r²SCAN gives Ti at the Σ9 (114)[1-10] symmetric tilt grain boundary in fcc Ir (substituting for Ir 2.9 Å from the boundary plane, one solute atom per 1.25 nm²) (remark: this method missed its lab check) a segregation energy relative to a substitutional site in bulk Ir (negative = favorable segregation) of 0.00 eV.